## α-Sn (Fd-3m), +1.6% uniaxial strain along [001], other dimensions held
DFT (PBE) results
D(E) averaged from about 0.2 eV below to about 0.2 eV above E_F: 0.095 states/eV per atom

## Ni₃Mn₂CrP₃ (#38), biaxial ε_∥ = -1%, (010) plane
DFT (PBEsol) results
D(E) averaged from about 0.2 eV below to about 0.2 eV above E_F: 0.744 states/eV per atom
spin polarization around the Fermi energy: -25.00 %
largest atomic spin magnetic moment: 2.391 μB
ΔE vs. the undeformed cell: 2.093 meV/atom
mean in-plane normal stress in the tension-positive convention: -2.869 GPa

## Ga2Al3 (C2/m), -3.6% biaxial strain in the (001) plane
DFT (PBE) results
D(E) averaged from about 0.2 eV below to about 0.2 eV above E_F: 0.415 states/eV per atom
mean in-plane normal stress in the tension-positive convention: -2.310 GPa

## HfZrCN (R3m)
DFT (LDA) results
D(E) averaged from about 0.2 eV below to about 0.2 eV above E_F: 0.238 states/eV per atom
mean Fermi velocity ⟨v_F⟩: 8.541 10⁵ m/s

## PtVSe₄ (#12), biaxial ε_∥ = -1.6%, (100) plane
RPBE results
D(E) averaged from about 0.2 eV below to about 0.2 eV above E_F: 0.407 states/eV per atom
spin polarization around the Fermi energy: 60.09 %
largest atomic spin magnetic moment: 1.371 μB

## L10 FeNi
DFT (PBE) results
D(E) averaged from about 0.2 eV below to about 0.2 eV above E_F: 0.633 states/eV per atom
mean Fermi velocity ⟨v_F⟩: 4.525 10⁵ m/s
spin polarization around the Fermi energy: -46.90 %
largest atomic spin magnetic moment: 2.653 μB
observed: Fe0.5Ni0.5 (alloy, Fm-3m): ordered moment = 2.6 μB (for Fe, neutron diffraction and magnetometry)

## NiCo₂Pd (#11)
DFT (PBE) results
D(E) averaged from about 0.2 eV below to about 0.2 eV above E_F: 0.939 states/eV per atom
spin polarization around the Fermi energy: -67.45 %
largest atomic spin magnetic moment: 1.792 μB

## ZnPtSr (#46), biaxial ε_∥ = +1.6%, (001) plane
DFT (LDA) results
D(E) averaged from about 0.2 eV below to about 0.2 eV above E_F: 0.411 states/eV per atom